TiSrGeO5 (P21/c) by DFT-r2SCAN => static permittivity 26
AgRb2I3 (Pnma) by r2SCAN and r2SCAN+rVV10 => static permittivity 6
lithium calcium germanate (Li2CaGeO4) (I-42m) by DFT-r2SCAN => static permittivity 10
Lu6WO12 (R-3) by DFT-r2SCAN => static permittivity 24
La2OSeF2 (P63/m) by DFT-r2SCAN => static permittivity 16
CuGeF6 (P-1) by r2SCAN and HSE06 => static permittivity 5
Th2FeSe5 (C2/c) by r2SCAN and HSE06 => static permittivity 23
LuBiO3 (C2/c) by DFT-r2SCAN => static permittivity 26
Ca2ZrO4 (Pbam) by DFT-r2SCAN => static permittivity 19
AlCuGeS4 (I-4) by DFT-r2SCAN => static permittivity 9
Hf3Ca2S8 (C2/m) by DFT-r2SCAN => static permittivity 18
Cu2GaAlS4 (I-4) by DFT-r2SCAN => static permittivity 9